Computed values

2H-GaP by strained cells' levels (r²SCAN, without spin-orbit coupling) → deformation potential constant for holes 2.8 eV
ZnBe₂Te₃ (zinc beryllium telluride) [Cc] by strained cells' levels (r²SCAN, without spin-orbit coupling) → deformation potential constant for holes 2.2 eV
LiCl [P63mc] by strained cells' levels (r²SCAN, without spin-orbit coupling) → deformation potential constant for holes 2.0 eV
AlSiCN [Pmn2₁], temperature: 600, bands: hse06, carriers: holes, doping: 19 by strained cells' levels (r²SCAN, without spin-orbit coupling) → deformation potential constant for holes 5.1 eV
PbCu₂O₂ (lead copper oxide) [C2/c], temperature: 600, bands: hse06, carriers: holes, doping: 19 by strained cells' levels (r²SCAN, without spin-orbit coupling) → deformation potential constant for holes 1.3 eV
AlSiTe [R3̄m] by strained cells' levels (r²SCAN, without spin-orbit coupling) → deformation potential constant for holes 3.9 eV
BiBO₃ [P2₁/c] by strained cells' levels (r²SCAN, without spin-orbit coupling) → deformation potential constant for holes 1.5 eV
Bi₂OSe₂ [P4/nmm] by strained cells' levels (r²SCAN, without spin-orbit coupling) → deformation potential constant for holes 2.9 eV
tetradymite-type Bi₂Te₂Se by strained cells' levels (r²SCAN, without spin-orbit coupling) → deformation potential constant for holes 4.5 eV
In₂Te₂S [Cc], temperature: 600, bands: hse06, carriers: holes, doping: 19 by strained cells' levels (r²SCAN, without spin-orbit coupling) → deformation potential constant for holes 1.9 eV
zinc-blende BePo by strained cells' levels (r²SCAN, without spin-orbit coupling) → deformation potential constant for holes 1.7 eV
KAuSe₂ (potassium gold selenide) [P4/mbm] by strained cells' levels (r²SCAN, without spin-orbit coupling) → deformation potential constant for holes 1.1 eV
Cu₂MgSnTe₄ (copper magnesium tin telluride) [I4̄2m] by strained cells' levels (r²SCAN, without spin-orbit coupling) → deformation potential constant for holes 1.6 eV
MgIn₂GeN₄ [Pmn2₁], temperature: 300, bands: hse06, carriers: holes, doping: 19 by strained cells' levels (r²SCAN, without spin-orbit coupling) → deformation potential constant for holes 2.2 eV
chalcopyrite AgInTe₂ by strained cells' levels (r²SCAN, without spin-orbit coupling) → deformation potential constant for holes 2.8 eV
Cs4P2Se9 [C2/c] by strained cells' levels (r²SCAN, without spin-orbit coupling) → deformation potential constant for holes 0.5 eV